DFT results

| crystal | space group | system | theory | density of states within about 0.2 eV of the Fermi energy [states/eV per atom] |
|---|---|---|---|---|
| tetragonal CaBi(110) | P4/mmm | 13.1 Å film | LDA | 0.491 |